According to GGA-PBEsol, the cobalt germanide CoGe2 (Fm-3m, no. 225) has a volume of 14.5 A^3/atom.
At the optB86b-vdW level, the lanthanum tantalum iridium silicide La2TaIr3Si4 (P-4m2, no. 115) shows a N(E) within ~0.4 eV of EF of 0.589 states/eV per atom.
According to HSE12s, a neutral Ni-on-Cu antisite (site 1 of 2) in Zr2RhNiCu2In2 (P-4m2) (32-atom cell) has a N(E) within ~0.4 eV of EF of 0.455 states/eV per atom.
According to WC, Cu2HgSnSTe3 (Cm, no. 8) has a N(E) within ~0.4 eV of EF of 0.156 states/eV per atom.
According to r²SCAN, a neutral C interstitial in PtCu8 (I4/mmm) (27-atom cell) has a maximum displacement of a host atom from its unrelaxed position of 0.123 Å.
At the HSE12 level, a sheet of Nb3WSe8 shows a workfunction of 5.69 eV.
According to GGA-PBEsol, the (100) surface plane of Ag-Sn compound Ag3Sn (Imm2, no. 44) (6.3 Å film) has a specific surface energy of 0.78 J/m^2.
According to HSE, the (110) surface of Sc2PdAg (P4/mmm) (11.7 Å film) (remark: doubtful: the k-mesh, or the interpolation on it, may be too coarse) has a N(E) within ~0.2 eV of EF of 0.586 states/eV per atom.
At the r²SCAN level, the (100) surface plane of silver indium sulfide AgInS2 (Pmn2_1, no. 31) (10.3 Å film) shows an average nearest-neighbor distance of 2.433 Å, a film thickness (nucleus to nucleus) of 9.234 Å and a shortest interatomic distance of 2.353 Å.
According to HSE, an antimony dopant on a zinc site (Sb_Zn) in ZnGeH6 (R-3, no. 148) (1 in 4) has a N(E) within ~0.4 eV of EF of 0.085 states/eV per atom.
According to r²SCAN, neutral antisite tungsten on the copper sublattice (W_Cu) in W-Co-Pt-Cu compound W2CoPt4Cu (P4/mmm, no. 123) (32-atom cell) has an average outward displacement of the defect's nearest neighbors of 0.007 Å and a maximum displacement of a host atom from its unrelaxed position of 0.044 Å.
According to GGA-PBEsol, Au2SeCl2 (P-1, no. 2) has a wavenumber of the lowest-lying optical phonon at the Brillouin zone centre (negative if imaginary) of 32.59 cm-1.
At the r²SCAN level, the cesium sodium uranium chloride Cs2NaUCl6 (Fm-3m, no. 225) shows a maximum spin magnetic moment on a single atom of 2.695 μ_B.
At the GGA-PBEsol level, the (10-10) surface plane of Ti-Ru-Al compound Ti2RuAl3 (P6_3/mmc, no. 194) (8.8 Å film) shows a workfunction of 4.00 eV.
At the GGA-PBEsol level, Na4NiPdCr2F14 (C2/m, no. 12) shows a maximum spin magnetic moment on a single atom of 2.762 μ_B.
At the AM05 level, Ru3Rh2CoAl6 (C2/m) (remark: doubtful: the average over energy may be far from the value at the Fermi level itself, and can even change the other way) shows a N(E) within ~0.4 eV of EF of 0.502 states/eV per atom.